Simulation summary

| crystal | system | theory | remark | result |
|---|---|---|---|---|
| ALD surface step MoO₂Br₂* + Zn* → MoO₂Br* + ZnBr* on Mo(110) with 14.3 nm⁻² of preadsorbed Zn | 1.12 nm² cell | harmonic transition-state theory on rev-vdW-DF2 | this method missed its lab check on clean surfaces' barriers; may be too fast, as any rise to the separated fragments isn't counted | log10 of the forward rate constant in site⁻¹ s⁻¹ at 200 °C and unit coverages 13.0; log10 of the forward rate constant in site⁻¹ s⁻¹ at 300 °C and unit coverages 13.1; log10 of the forward rate constant in site⁻¹ s⁻¹ at 400 °C and unit coverages 13.1 |
| CHCHCCHCH* → CHCHCCHC* + H* on Rh(100) | - | harmonic transition-state theory on r²SCAN+rVV10//rev-vdW-DF2 | the same calculation in rev-vdW-DF2 missed its lab check on barriers | log10 of the forward rate constant in s⁻¹ at 200 °C 4.2; log10 of the forward rate constant in s⁻¹ at 300 °C 5.8; log10 of the forward rate constant in s⁻¹ at 400 °C 6.9; log10(k_rev/s⁻¹) at 300 °C, per site at unit coverages 6.9 |